Computed values

## amorphous-phase As2Se3, reaction Se-Se + HF → Se-F + H-Se of one molecule with one Se-Se bond, at one 2.37 Å bond picked as typical, with the attacked Se bonded to 1 Se and 1 As, and the leaving Se to 1 Se and 1 As at an angle of 90° to the bond, with the molecule beside it, before it reacts
r²SCAN+rVV10 results
remark: a learned potential made the glass
Bader charge on the attacked Se atom: -0.20 e
Bader charge of the leaving selenium: -0.15 e
atoms-in-molecules (AIM) net charge of the molecule's fluorine: -0.80 e
net atomic charge of the transferred H from Bader analysis: 0.69 e